r2SCAN predicts that Ru-99 Mossbauer data on VNiRuAl (space group F-43m, no. 216) has a δ(Ru) relative to metallic Ru of -0.06 mm/s and a quadrupolar coupling constant at the Ru nucleus of 0.00 mm/s.